At the DFT (r2SCAN) level, Zr2CdAl [P4/mmm, no. 123] shows an elastic modulus C13 of 75.83 GPa, an elastic modulus C33 of 136.3 GPa, an elastic modulus C44 of 78.05 GPa, a VRH Poisson's ratio of 0.306, a polycrystalline longitudinal sound velocity of 4.866 km/s and a polycrystalline shear wave velocity of 2.574 km/s. At the DFT-PBEsol level, Li4HfS4 [I-42m, no. 121] shows an elastic modulus C13 of 18.02 GPa, an elastic modulus C33 of 30.22 GPa, an elastic modulus C44 of 10.98 GPa, a VRH Poisson's ratio of 0.282, a polycrystalline longitudinal sound velocity of 3.929 km/s and a polycrystalline shear wave velocity of 2.163 km/s. According to DFT (r2SCAN), CoNi12Au3 [P4/mmm, no. 123] (with the lattice vectors of CoNi12Cu3) has an elastic modulus C13 of 288.4 GPa, an elastic modulus C33 of 434.3 GPa, an elastic modulus C44 of 164.1 GPa, a maximum local spin moment of 2.030 μB, a VRH Poisson's ratio of 0.342 and a polycrystalline longitudinal sound velocity of 6.125 km/s. At the DFT (r2SCAN) level, Ca4SbS2Cl [I4/mmm, no. 139] shows an elastic modulus C13 of 17.96 GPa, an elastic modulus C33 of 92.51 GPa, an elastic modulus C44 of 25.43 GPa, a VRH Poisson's ratio of 0.223, a polycrystalline longitudinal sound velocity of 5.412 km/s and a polycrystalline shear wave velocity of 3.233 km/s.